Calculated properties

When a two-Si-coordinated N dangling bond with extra H near the interface of Si3N4 and the polar faces of GaN (2.5 Å deep in a-Si3N4 on N-face GaN (000-1), interface 2) is calculated with DFT-r2SCAN (remark: one site in one model; shallow levels aren't counted; a lower structure may be missing; a form with H as a separate proton is probably lower), the defect charge q stable over the whole GaN bandgap is 0.00 e. When near-interface O vacancy in HfO2/GaN(0001) (3.5 Å into amorphous HfO2 from interface 2 (N face, (000-1), of GaN), site bonded to 4 Hf) is calculated with DFT-HSE06 (remark: one site in one model; shallow levels aren't counted; includes a wider rearrangement of the stack; a nearby site is lower; a lower state of another sort isn't counted; a lower structure may be missing), the defect charge q stable over the whole GaN bandgap is 2 e.